Simulation summary

Calculations on Ta diffusion via vacancies in hexagonal TiB₂ (space group P6/mmm) (substitutional on the Ti site, paired with V_Ti) with r2SCAN meta-GGA yield a q_Bader(Ta) at the transition state of 1.43 e, a μ(Ta) at the transition state of 0 μB, a relaxation volume at the saddle point of 6.1 Å3, a minimum Ta-B distance at the transition state of 2.13 Å and a minimum Ta-Ti distance at the transition state of 2.66 Å. With r2SCAN molecular dynamics, we obtain for a recoiling Mo atom in MoS2 (2H polytype, bonded to 6 S, 150-atom cell at 0 K, at r2SCAN+rVV10's lattice, kicked along [-1 0.52 0.48 0.11], 36° from pointing at a bonded neighbour, on a line that passes 0.9 Å from the Mo atom 3.0 Å ahead) (remark: not checked against measurements; run without spin, though a magnetic state lies lower) a total formation energy of the relaxed defects left by a recoil of 32.6 eV of 8.67 eV. With r2SCAN meta-GGA, we obtain for Cu on In's site at the P core of the perfect 60° dislocation in cubic InP (space group F-43m) (Burgers vector 1/2⟨110⟩, line along ⟨110⟩, glide plane (111), core structure: glide set, with a 5/7 ring and a single period, one defect per 16.7 Å of line) (remark: not checked against measurements; includes the potential of a charged line, which depends on the cell) a charge transition level ε(+2/0) at the dislocation core, relative to the bulk VBM of 0.75 eV. Calculations on an O atom (bonded to 2 Ga and 1 Zn; 3.68 Å from the defect) at an O vacancy (charge +2; the missing O was bonded to 2 Ga and 1 Zn; nearest metals Zn at 2.0 Å, Ga at 2.3 Å, Ga at 2.6 Å, In at 3.0 Å and Ga at 3.7 Å) in amorphous In-Ga-Zn oxide (In:Ga:Zn = 1:4:1) with r2SCAN meta-GGA (remark: such values missed their lab check; a learned potential made the glass; includes a lasting rearrangement of the glass) yield a ¹⁷O quadrupolar coupling constant C_Q of 5.37 MHz and an EFG tensor asymmetry of 0.51. With r2SCAN+rVV10, we obtain for the etch step *ZnF + HF(g) → *ZnF-F + H (on 1 O), where F is shared with Zn and Zn (HF splitting its H-F bond) on fluorinated wurtzite ZnO (0001) surface carrying 5.6 bridging F atoms per nm² (initial-state d(Zn–O) = 1.93, 1.93, 1.94 Å, d(Zn–F) = 2.07 Å, 1.08 nm² surface cell) (remark: the polar slab has an unscreened field) a Zn-F distance at the transition state (a bond that the reaction forms) of 2.40 Å, a scissile F–H bond length in the transition structure of 1.14 Å and a ν_imag(TS) (lower bound) of 313 cm^-1. With r2SCAN meta-GGA, we obtain for V on W's site in amorphous W4N (mean over sites) (remark: not checked against measurements; a learned potential made the glass; some hops differ from the host atom's; sites were chosen for an easy hop of the host's atom) a binding energy with an adjacent tungsten vacancy, positive when binding is favorable of -0.10 eV and a vacancy-hop activation energy relative to W self-diffusion (migration barrier difference minus binding energy) of -0.06 eV. Calculations on solid Fe(C5F5)(C5H5) (C5F5 has SMILES Fc1c(F)c(F)[c-](F)c1F) (molecular solid crystallizing in P21/m, primitive cell containing 2 formula units) with r2SCAN+rVV10//rev-vdW-DF2 (remark: the same calculation in rev-vdW-DF2 missed its lab check on differences between like compounds) yield a sublimation energy at 0 K without ZPE of 90.4 kJ mol⁻¹ and a ΔH_subl at T = 298 K of 85.2 kJ mol⁻¹. With GGA-PBEsol, we obtain for the band of the Hf-N stretch of NH bonded to Hf and Si (one mode per cell) at the reacting site after the step N-H* + Hf(NEtMe)4 → N-Hf(NEtMe)3* + HNEtMe on Si(100)-(2×1), with one NH2 and one H on each dimer, and every NH2 on the same side of the row (1.2 nm² cell) (remark: the product may have lower forms) an average bond length for the stretching mode of 2.115 Å. Calculations on the reaction Ru(C6H6)(tmm)* → Ru(tmm)* + C6H6* on Ru(0001) precovered with 3.1 tmm per nm² (1.59 nm² cell, tmm: trimethylenemethane) with optB88-vdW//rev-vdW-DF2 (remark: the same calculation in rev-vdW-DF2 missed its lab check on clean surfaces' barriers; no saddle, and the path may rise further) yield a forward barrier on the proposed reaction coordinate, measured from the adsorbed reactant of 4.78 eV and a barrier along the proposed path, relative to the gas-phase reactant of 4.06 eV. Calculations on N trapped at a vacancy in hexagonal Re (space group P6₃/mmc) (relative to the vacancy-free host, N adjacent to 5 Re, NH₃ as N source and H₂ as by-product) with r2SCAN meta-GGA (remark: not checked against measurements) yield an energy of solution ΔE_sol (ZPE not included) of 3.41 eV and a heat of solution with zero-point correction of 3.00 eV. Calculations on Co on B's site in BN (space group F-43m) (charge -1, spin 3/2, about Td symmetry, nucleus: N with 3 B at 1.50 Å and 1 Co at 1.82 Å, 1.82 Å from the atom with the most spin, mean of 4 alike) with HSE06 hybrid DFT yield a N_p↑ − N_p↓ in the atom's PAW sphere of 0.051 electrons. Calculations on a defect pair of substitutional N on the O site and H in an interstitial position in theta-Al₂O₃ (charge +1, spin 1/2, on the O site with 3 Al at a mean 1.79 Å, about C1 symmetry, nucleus: N with 3 Al at 1.82 to 1.91 Å, part of the defect and with the most spin) with HSE06 hybrid DFT (remark: this charge is never the stable one) yield a N_p↑ − N_p↓ in the atom's PAW sphere of 0.545 electrons. Calculations on the removal of one surface atom as IrCl3(g) on bare Ir(100) following chlorine adsorption, 10.2 × 10¹⁴ cm⁻² Cl added (1.18 nm² slab cell) with rev-vdW-DF2//r2SCAN+rVV10 (remark: not checked against measurements; an upper bound) yield an energy cost of removal at the easiest site found, with any ligands abstracted from the surface of 4.41 eV. With LAK on r2SCAN geometries, we obtain for Ge:Mg (Fd-3m, [Mg] = 6.8×10²⁰ cm⁻³, 1.56% of Ge sites) (periodic arrangement of neutral dopant atoms, undoped bulk r2SCAN cell dimensions, without spin-orbit coupling, E_CBM evaluated at L) (remark: the same calculation in HSE06 missed its lab check) an optical band gap widening of the undoped host with the same number of holes in the rigid-band model of 0.877 eV, an optical mass m_opt of the pristine host in the rigid-band approximation (RBA) at equivalent hole doping of 0.327 m_0 and an unscreened plasma energy of the undoped host in the rigid-band approximation at the same hole concentration of 2.40 eV. Calculations on the gas-phase ion-pair formation e⁻ + Hf(NMe2)3(NSi2H6) → Hf(NMe2)2(NSi2H6)⁺ (rearranged) + NMe2⁻ + e⁻ with B2GP-PLYP-D3(BJ)//ωB97X-D3(BJ) (remark: not checked against measurements) yield a thermochemical threshold at 0 K of 8.68 eV. Calculations on a surface Mg atom (bonded to 5 O; 2.2 Å below the adsorbate-free surface's top heavy atom) beside intact adsorbed TaCl5 on bare, unpassivated (100) MgO (surface concentration Γ = 0.71 nm⁻²) with HSE06 ΔSCF on r2SCAN+rVV10 geometries (remark: its lab check passed, but had no case like this; a bond of the surface opens) yield a Mg 2p3/2 relative binding energy (substrate line set to zero) of 0.44 eV.